Simulation summary

* GdSi (No. 62), (010) surface plane, 7.7 Å film: PBEsol+U (remark: doubtful: it includes the strain energy of another functional's geometry) E_surf 1.3 J/m^2
* HfRh₂Zn (No. 123), neutral C at an interstitial site, 32-atom cell: r2SCAN mean density of states in a window of roughly ±0.4 eV centred on E_F 0.270 states/eV per atom
* CuInSn₂ (No. 123), (110) surface plane, 9.1 Å film: r2SCAN E_surf 0.3 J/m^2
* K₂LaO₆At (No. 225): PBEsol (remark: without LO-TO splitting) highest phonon wavenumber at q = 0 (without LO–TO splitting) 694 cm⁻¹
* La₂PdZn (No. 11): rev-vdW-DF2 calculated E_gap 0.0 eV
* Na4CdAs2 (R-3m), (11-20) surface, 10.2 Å film: PET-MAD-S 1.6 (machine-learned potential) E_surf 0.4 J/m^2
* Ba2MgS2I2 (I4/mmm): r2SCAN elastic constant C33 47.72 GPa, elastic constant C44 14.38 GPa, Poisson's ratio from the Hill-averaged bulk and shear moduli 0.258, speed of sound (longitudinal, polycrystalline) 3.639 km/s, transverse elastic wave velocity in the polycrystal 2.079 km/s, Debye temperature Θ_D from the average sound velocity 216.5 K
* InSbSe₃, Hg atom occupying an In lattice site in a sheet, 1 in 4: TPSS (remark: doubtful) work function φ 5.4 eV
* Sn₂Ge₂STe₃ (No. 160), neutral Te vacancy (next to 6 Ge), 32-atom cell: SCAN+rVV10 calculated largest E_g near the Fermi energy 0.430 eV, calculated HOMO-LUMO gap 0.430 eV
* Sc₅Pd₄Au (No. 123), neutral Sc vacancy (site 2 of 3), 40-atom cell, from the pure elements: r2SCAN (remark: doubtful) formation energy 2.4 eV
* Zr2TiIr2RhIn3 (Amm2): r2SCAN+SOC (remark: doubtful: it includes the strain energy of another functional's geometry) enthalpy of formation -0.7 eV per atom
* Cu₂TiTe₃, 2D sheet: r2SCAN mean density of states in a window of roughly ±0.4 eV centred on E_F 0.252 states/eV per atom
* D022-TiNi₃, (100) surface plane, 5.3 Å film: PBEsol work function φ 4.4 eV
* BaPdAgSb₂ (No. 129), neutral Ba vacancy, 30-atom cell: OFR2 mean density of states in a window of roughly ±0.4 eV centred on E_F 0.430 states/eV per atom
* Fe₃Al₂ (No. 43): MEAM (force field) minimum optical phonon frequency ω_min at the Γ point (imaginary modes negative) -142.7 cm⁻¹
* Ta₆NbMo (No. 65), Cr atom occupying a Mo lattice site, 1 in 4: r2SCAN+rVV10 mean density of states in a window of roughly ±0.4 eV centred on E_F 1.209 states/eV per atom